- Zr2PTe2 [R-3m, no. 166]: r2SCAN+D4, for the best-conducting or the mean polarisation (remark: above a zero of ε1 at 1.35 eV that is too damped to count) energy of the lowest plasmon for the best-conducting or the mean polarisation 17.91 eV
- ScInSe3 [R3m, no. 160]: HSE06 hybrid DFT volume 28 Å³ per atom
- Tl2SrTiS4 [P2_12_12, no. 18]: HSE06 hybrid DFT calculated band gap 2.7 eV
- TiSeS [R3m, no. 160], without spin polarization: r2SCAN+rVV10 calculated least direct gap 0.16 eV